Simulation summary

The (112̄0) surface of Zr-Cu-Sn compound ZrCuSn in No. 187 (8.8-Å-thick slab) was studied in DFT-HSE06, where its work function equals 4.3 eV.
Within DFT-r2SCAN, a sheet of MnAs2F12 is found to have a largest spin moment on one atom of 4.620 μB.
Bismuth substituting for hafnium in hafnium vanadium sulfide HfVS₄ in No. 164 (substituted fraction x = 1/6) was studied in HSE06+D3(BJ) (remark: doubtful: it includes the strain energy of another functional's geometry), where its substitution energy equals 6.1 eV.
The (100) surface of Ca-Ir-Sn compound CaIrSn₃ in No. 107 (9.5-Å-thick slab) was studied in DFT-HSE06, where its calculated band gap equals 0.0 eV.
Within DFT-PBEsol, a neutral tellurium vacancy (site 3 of 5) in copper gallium telluride Cu₄GaTe₅ in No. 8 (30 atoms per supercell, pure elements as reference) is found to have a formation energy of 1.4 eV.
Within DFT-PBEsol, K2Hf2Br5Cl in Amm2 is found to have a density of states within about 0.4 eV of the Fermi level of 0.368 states/eV per atom.
Ruthenium substituting for lead in α-lead(II) oxide in No. 129 (substituted fraction x = 1/16) was studied in vdW-DF-cx (remark: doubtful: the moment doesn't fit the electron count, so bands are partly filled on this k-mesh), where its net spin moment of the cell equals 2.143 μB and its largest spin moment on one atom equals 1.691 μB.
Within r2SCAN+D3(BJ), the neutral arsenic self-interstitial in silver arsenate in No. 2 (32 atoms per supercell, pure elements as reference) is found to have a formation energy of 1.9 eV.